Task: estimate the PET-OMAD-S (machine-learned potential) result for MgPb2S3 (P3m1).
Answer: E_form -0.7 eV per atom